First-principles data

ωB97M-V//ωB97X-D3(BJ) predicts that the product complex of the gas-phase ligand exchange MoOCl4 + Al(N(CH3)2)3 → MoO(N(CH3)2)Cl3 + Al(N(CH3)2)2Cl (in the singlet electronic state) (remark: not checked against measurements) has an enthalpy at 298 K relative to the separated reactants of -100.5 kJ/mol.

PW6B95-D3(BJ)//ωB97X-D3(BJ) predicts that the pre-reactive complex for the protonolysis reaction W(CH₃O)Br₄ + CH₃OH → W(CH₃O)₂Br₃ + HBr in the gas phase (multiplicity = 2) (remark: not checked against measurements; strong spin-orbit coupling is left out) has an enthalpy at 298 K relative to the separated reactants of -86.2 kJ/mol.

PW6B95-D3(BJ)//ωB97X-D3(BJ) gives the complex of GaH₂F with SiH₃F formed when GaHF₂ and SiH₄ exchange ligands in the gas phase (in the singlet electronic state) (remark: not checked against measurements) an enthalpy at 298 K relative to the separated reactants of -73.1 kJ/mol.

PW6B95-D3(BJ)//ωB97X-D3(BJ) predicts that the product complex of the gas-phase ligand exchange In(C2H5)F2 + Zn(C2H5)2 → In(C2H5)2F + Zn(C2H5)F (singlet) (remark: not checked against measurements) has an enthalpy at 298 K relative to the separated reactants of -196.3 kJ/mol.

PW6B95-D3(BJ)//ωB97X-D3(BJ) gives the pre-reaction complex of the gas-phase ligand exchange Nb(CH₃)F₄ + Al(CH₃)₃ → Nb(CH₃)₂F₃ + Al(CH₃)₂F (in the singlet electronic state) (remark: not checked against measurements) an enthalpy at 298 K relative to the separated reactants of -46.2 kJ/mol.

ωB97M-V//ωB97X-D3(BJ) predicts that the reactant complex of the gas-phase abstraction Ru(cymene)(chd) + OH → Ru(cyclo[C(CH(CH2)(CH3))CHCHC(CH3)CHCH])(chd) + H2O (doublet; chd: 1,3-cyclohexadiene, cymene: p-cymene) (remark: not checked against measurements) has an enthalpy at 298 K relative to the separated reactants of -127.9 kJ/mol.

PBE0-D3(BJ)//ωB97X-D3(BJ) predicts that the reactant complex of the gas-phase silylation Ni(tmeda)Cl2 + SiHCl3 → Ni(SiCl3)(tmeda)Cl + HCl (triplet; tmeda: tetramethylethylenediamine) (remark: not checked against measurements) has an enthalpy at 298 K relative to the separated reactants of -22.5 kJ/mol.

PBE0-D3(BJ)//ωB97X-D3(BJ) predicts that the product complex for the gas-phase protonolysis reaction Pt(CH₂CHCH₂)₂ + CH₃SH → Pt(CH₂CHCH₂)(CH₃S) + CH₃CHCH₂ (in the singlet electronic state) (remark: not checked against measurements) has an enthalpy at 298 K relative to the separated reactants of -100.2 kJ/mol.

PBE0-D3(BJ)//ωB97X-D3(BJ) gives the pre-reaction complex of the gas-phase ligand exchange ReCl₅ + AlI₃ → ReCl₄I + AlClI₂ (triplet state) (remark: not checked against measurements; strong spin-orbit coupling is left out) an enthalpy at 298 K relative to the separated reactants of -63.1 kJ/mol.

PW6B95-D3(BJ)//ωB97X-D3(BJ) predicts that the reactant complex of the gas-phase reaction HfCp2Cl2 + SiH(OSiH3)3 → HfHCpCl2 + Si(OSiH3)3(cyclo[CHCHCHCHCH]) (singlet; second reactant: a molecular model of a hydride; surface modeled: silica) (remark: not checked against measurements) has an enthalpy at 298 K relative to the separated reactants of -33.3 kJ/mol.

PBE0-D3(BJ)//ωB97X-D3(BJ) gives the reactant complex of the gas-phase abstraction Ga(C2H5)3 + Br → Ga(CH3CH)(C2H5)2 + HBr (doublet) (remark: not checked against measurements) an enthalpy at 298 K relative to the separated reactants of -162.0 kJ/mol.

ωB97M-V//ωB97X-D3(BJ) predicts that an intermediate in the gas-phase formation of WH₂(O)₂ and BH₂Cl from WH(O)₂Cl and BH₃ via ligand exchange (singlet, with both the reactant and the product bonds) (remark: not checked against measurements) has an enthalpy at 298 K relative to the separated reactants of -71.5 kJ/mol.

PW6B95-D3(BJ)//ωB97X-D3(BJ) gives an intermediate in the gas-phase formation of AlClF₂ and SnCl₃F from AlF₃ and SnCl₄ via ligand exchange (singlet, with both the reactant and the product bonds) (remark: not checked against measurements) an enthalpy at 298 K relative to the separated reactants of -71.2 kJ/mol.

PW6B95-D3(BJ)//ωB97X-D3(BJ) predicts that the reactant complex of the gas-phase reaction Hf(N(CH3)2)3Cp + Si(NH2)4 → Hf(N(CH3)2)2(NH2)Cp + Si(NH2)3(N(CH3)2) (singlet; second reactant: a molecular model of an amino group; surface modeled: silicon nitride) (remark: not checked against measurements) has an enthalpy at 298 K relative to the separated reactants of -29.1 kJ/mol.

PBE0-D3(BJ)//ωB97X-D3(BJ) predicts that the product complex of the gas-phase protolysis Rh(cod)Cp + PH3 → Rh(PH2)(cod) + CpH (singlet; cod: 1,5-cyclooctadiene) (remark: not checked against measurements) has an enthalpy at 298 K relative to the separated reactants of 46.5 kJ/mol.

ωB97M-V//ωB97X-D3(BJ) predicts that the product complex of the gas-phase silylation Pt(acac)2 + SiHCl3 → Pt(SiCl3)(acac) + Hacac (singlet; Hacac: acetylacetone (enol), acac: acetylacetonate) (remark: not checked against measurements) has an enthalpy at 298 K relative to the separated reactants of -85.0 kJ/mol.

PW6B95-D3(BJ)//ωB97X-D3(BJ) predicts that an intermediate in the gas-phase formation of W(C₂H₅)(CH₃)₅ and Zn(C₂H₅)(CH₃) from W(CH₃)₆ and Zn(C₂H₅)₂ via ligand exchange (singlet, with both the reactant and the product bonds) (remark: not checked against measurements) has an enthalpy at 298 K relative to the separated reactants of -13.4 kJ/mol.

r2SCAN-D4//ωB97X-D3(BJ) predicts that the reactant complex of the gas-phase oxidative addition MoHCp(CO)2 + HI → MoH2CpI(CO)2 (in the singlet electronic state) (remark: not checked against measurements) has an enthalpy at 298 K relative to the separated reactants of -81.8 kJ/mol.

PW6B95-D3(BJ)//ωB97X-D3(BJ) gives an intermediate in the gas-phase formation of IrHCl₂ and SiHCl₃ from IrCl₃ and SiH₂Cl₂ via ligand exchange (triplet, whose only reacting bonds are the old Ir-Cl and the new Ir-H) (remark: not checked against measurements; a run didn't converge; strong spin-orbit coupling is left out) an enthalpy at 298 K relative to the separated reactants of -103.7 kJ/mol.

PBE0-D3(BJ)//ωB97X-D3(BJ) gives an intermediate along the protonolysis pathway SiH₂INH₂(g) + NH₃(g) → SiH₂(NH₂)₂(g) + HI(g) (singlet state, with the old H-N and the new Si-N as its only reacting bonds) (remark: not checked against measurements) an enthalpy at 298 K relative to the separated reactants of -4.4 kJ/mol.

r2SCAN-D4//ωB97X-D3(BJ) gives the reactant complex of the gas-phase protolysis YCp3 + CH3OH → Y(CH3O)Cp2 + CpH (in the singlet electronic state) (remark: not checked against measurements) an enthalpy at 298 K relative to the separated reactants of -61.3 kJ/mol.

PBE0-D3(BJ)//ωB97X-D3(BJ) predicts that the reactant complex of the gas-phase insertion TaH3Cp2 + GeH2 → TaH2(GeH3)Cp2 (in the singlet electronic state) (remark: not checked against measurements) has an enthalpy at 298 K relative to the separated reactants of -105.4 kJ/mol.

r2SCAN-D4//ωB97X-D3(BJ) gives the Ga(CH₃)₃·CH₃CH(CH₃)OH adduct preceding gas-phase protolysis to Ga(CH₃CH(CH₃)O)(CH₃)₂ and CH₄ (in the singlet electronic state) (remark: not checked against measurements) an enthalpy at 298 K relative to the separated reactants of -58.1 kJ/mol.

r2SCAN-D4//ωB97X-D3(BJ) gives the reactant complex of the gas-phase ligand exchange Ru(acac)2(CO)2 + AlH3 → RuH(acac)(CO)2 + AlH2(acac) (singlet; acac: acetylacetonate) (remark: not checked against measurements) an enthalpy at 298 K relative to the separated reactants of -95.1 kJ/mol.